Simulation summary

With B3LYP-D4/C-PCM with 12 explicit outer waters, we obtain for the monocation [Y(HO2)(OH)(H2O)5]⁺ in water solution (dodecahedral, singlet, ligand bound by 1 O and 1 OH, protonated at coordinated O; ligand, in any protonation state: peroxide) a mean coordination bond length ⟨Y–O_lig⟩ of 2.295 angstrom, a mean bond length from Y to the ligand's OH of 2.462 Å, an average Y–O(hydroxide) bond length of 2.266 angstrom, an average Y–OH₂ bond length of 2.424 angstrom, a number of solute–outer water hydrogen bonds with the solute as donor of 10 and a H-bond count with outer waters (solute as acceptor) of 6.